Computed values

[r2SCAN] O vacancy with added F near the interface of amorphous Al2O3 on β-Ga2O3(-201), 1.1 Å into the a-Al2O3 from interface 1 (remark: one site in one model; a lower structure may be missing; not checked against measurements): passivation reaction energy (negative if exothermic) exchanging atoms with F2 molecules (Fermi level at mid-gap of β-Ga2O3) = -5.24 eV, passivation reaction energy (negative if exothermic) from HF, releasing 1/2 H2 (Fermi level at mid-gap of β-Ga2O3) = -2.42 eV
[r2SCAN+rVV10] Si(110):H (1 H per top Si), etch step (*Si)(*SiH)2SiF + H2O(g) → (*SiH)2SiF(OH) + *SiH (H2O breaking the Si-Si back bond), 1.25 nm² supercell (remark: its k-points omit Γ, so the gap may be too wide): E_HOMO − E_vac of the slab before reaction = -5.45 eV, slab conduction band minimum (CBM) including surface states, relative to vacuum, before reaction = -3.37 eV
[harmonic transition-state theory on r2SCAN+rVV10//rev-vdW-DF2] the reaction CHNH* → HCN* + H* on Si-terminated C54-TiSi2(111) (remark: the same calculation in rev-vdW-DF2 missed its lab check on barriers): log10 of the forward rate constant in s⁻¹ at 200 °C = 1.4, log10 of the forward rate constant in s⁻¹ at 300 °C = 3.5, log10 of the forward rate constant in s⁻¹ at 400 °C = 4.9, 300 °C reverse rate constant per site at unit coverages, log10(k/s⁻¹) = 5.7
[LAK on r2SCAN geometries] a-InGaO (In:Ga = 1:5), Ga atom (bonded to 5 O; to 4 O without the defect; 3.30 Å from the defect) at an O vacancy holding one H (charge -1; as H on metal; the missing O was bonded to 3 Ga; nearest metals Ga at 1.8 Å, Ga at 1.9 Å, Ga at 2.2 Å, Ga at 3.3 Å and Ga at 3.9 Å) (remark: such values missed their lab check; a learned potential made the glass; metals trap two of the electrons, and in HSE06 such forms are almost never as stable as charge +1): ⁷¹Ga NMR quadrupolar coupling parameter C_Q = -27.4 MHz
[ωB97M-V//ωB97X-D3(BJ)] gas-phase dissociation W(NtBu)(NMe2)2 → W(NMe2)2 + NtBu (remark: not checked against measurements; a ground state's spin is unsure): bond strength (BDE, 0 K) = 5.67 eV
[HSE06] β-Si3N4 (space group P63/m), C on N's site next to P on Si's site, charge +1, spin 1/2, on the N site with 3 Si at a mean 1.73 Å, about Cs symmetry, nucleus: Si with 4 N at 1.73 to 1.75 Å, 3.4 Å from the atom with the most spin, mean of 2 alike (remark: the isotropic part lacks core polarization): ²⁹Si principal hyperfine coupling constant (smallest in magnitude) = 1.38 MHz, intermediate-magnitude principal value of the ²⁹Si hyperfine tensor = 2.76 MHz, silicon-29 hyperfine interaction along the principal axis of strongest coupling = 2.87 MHz
[rev-vdW-DF2//r2SCAN+rVV10] methylated amorphous SiO2 (a model of SiOCH), with 2.8 Si-CH3 and 1.4 OH per nm², reaction C-H* + RuO4 → C-(RuO4·H)* at a full inhibitor layer of butyltrihydroxysilane (bound by Si(nBu)(OH)3 → SiC4H11O3* + H*; 2.8 per nm²), 1.45 nm² cell (remark: not checked against measurements; one patch of a glass that a learned potential made; the slab may have a lower form): ΔE_rxn (separated reactants → adsorbed products) = -0.63 eV
[transition-state theory on HSE06-D3(BJ)//r2SCAN+rVV10] non-crystalline Al2O3 with 7.2 surface OH groups per square nanometer, reaction O-H* + Ru(tmm)(CO)3 → O-Ru(CO)3(tmm·H)* (Ru(tmm)(CO)3 = tricarbonyl(trimethylenemethane)ruthenium) at a full inhibitor layer of acetic acid (bound by AcOH + OH* → C2H3O2* + H2O; 5.4 per nm²), 1.11 nm² surface unit cell, gas-phase pressure of 10 Pa (remark: not checked against measurements; a surface atom is drawn up, over an unknown barrier; from a constrained structure, not a true saddle; one patch of a glass that a learned potential made; the final products' energy is unknown; the reference layer relaxed to a lower form; the slab has a lower form; with estimated vibrations): log10 of the net rate per site in s⁻¹ at 150 °C, ignoring competing reactions = -45.8, log10 of the net rate per site in s⁻¹ at 250 °C, ignoring competing reactions = -37.4, log10 of the net rate per site in s⁻¹ at 350 °C, ignoring competing reactions = -31.6
[DD-PBE0] N occupying the oxygen site in underdense a-InGaZnO4 (ρ = 5.24 g cm⁻³), O site originally coordinated by Zn (2.00 Å) and two In (2.04 and 2.05 Å) (remark: a learned potential made the glass; not checked against measurements, and a related check on crystals missed; a single hole may be bound too weakly; one site in one model): correlation energy U including structural relaxation = -0.26 eV
[CCSD(T)//ωB97X-D3(BJ)] gas-phase dissociative ionization e⁻ + Me2CO → CH3CO⁺ + CH3 + 2 e⁻, parent molecule: acetone: Eth (thermochemical, 0 K) = 10.49 eV
[RPBE//rev-vdW-DF2] *CH2CHCCH → *CH2CHCC + *H over Mo(110): activation barrier relative to the adsorbed reactant = 1.17 eV, ETS relative to the gas-phase reactant = -2.44 eV
[ωB97X-D3(BJ)] gaseous MoF2Cl, name: chlorodifluoromolybdenum: centre-to-ligand Mo–F distance = 1.852 Å, R_Mo–Cl = 2.250 Å, min ∠Cl-Mo-F = 119 degrees, largest chlorine–molybdenum–fluorine bond angle = 120 degrees, F–Mo–F angle = 121 degrees